Simulation summary

* rhombohedral MgCd2Zn2S5 in R3m, under 2 GPa pressure: PBE theoretical electronic band gap 1.60 eV